## monoclinic Cs2Na3LiAs2 in #6
hybrid DFT (HSE06) results
mean bond length at the As site for 6-fold coordination: 2.934 Å

## In6AsP2Sb3 in C2/m
DFT (PBEsol) results
mean bond length at the As site for 6-fold coordination: 2.812 Å
mean bond length at the P site for 6-fold coordination: 2.736 Å

## monoclinic Sc6AsPS4 in #12
DFT (r2SCAN) results
mean bond length at the As site for 6-fold coordination: 2.664 Å
mean bond length at the P site for 6-fold coordination: 2.607 Å

## monoclinic Sc6AsP2Se3 in #12
DFT (r2SCAN) results
mean bond length at the As site for 6-fold coordination: 2.743 Å
mean bond length at the P site for 6-fold coordination: 2.684 Å

## orthorhombic Ba2SbAsO7 in #74
DFT (r2SCAN) results
mean bond length at the As site for 6-fold coordination: 1.880 Å